Computed values

Crystal; System; Method; Remark; Result
amorphous SiO2 with 4.1×10¹⁴ OH/cm²; "reaction O-H* + HfCl4 → O-HfCl3* + HCl at a full inhibitor layer of 1,2,4-triazole (bound by triazole + OH* → C2H2N3* + H2O; 3.4 per nm²), less one molecule per cell,, 1.45 nm² cell, gas at 10 Pa"; transition-state theory on rev-vdW-DF2//r2SCAN+rVV10; "not checked against measurements; one patch of a glass that a learned potential made; the slab has a lower form; with estimated vibrations"; "k_B T² d ln k/dT for the reaction from the adsorbed state at 250 °C 0.80 eV; log10 of the rate constant from the adsorbed state in s⁻¹ at 250 °C 5.4; log k_b (base 10, backward reaction, s⁻¹) at 250 °C 6.1; k_B T² d ln k_des/dT for the gaseous product at 250 °C 0.32 eV; log10 of the desorption rate constant of the gaseous product in s⁻¹ at 250 °C 12.5; log10 of the fraction of impinging molecules that react at 250 °C -0.1"
amorphous Si3N4 with 4.3 NH2 and 4.3 NH per nm²; "reaction N-H* + HfCp(NMe2)3 → N-Hf(C5H5)(NMe2)2* + HNMe2 (HfCp(NMe2)3 = (cyclopentadienyl)tris(dimethylamido)hafnium) at a full inhibitor layer of 2,2,6,6-tetramethyl-3,5-heptanedione (enol) (bound by Hthd + NH2* → C11H19O2* + NH3; 1.7 per nm²), less one molecule per cell,, 1.16 nm² cell, gas at 10 Pa"; transition-state theory on r2SCAN+rVV10; "not checked against measurements; its edge-sharing tetrahedra may be unusually reactive; one patch of a glass that a learned potential made; the reference layer relaxed to a lower form; the slab has a lower form; with estimated vibrations"; "k_B T² d ln k/dT for the reaction from the adsorbed state at 250 °C 0.93 eV; lg(A/s⁻¹) for the forward reaction of the adsorbed reactant, T = 250 °C 10.4; log10 of the rate constant from the adsorbed state in s⁻¹ at 250 °C 1.4; log k_b (base 10, backward reaction, s⁻¹) at 250 °C 10.2; log10 of the fraction of impinging molecules that react at 250 °C -9.8"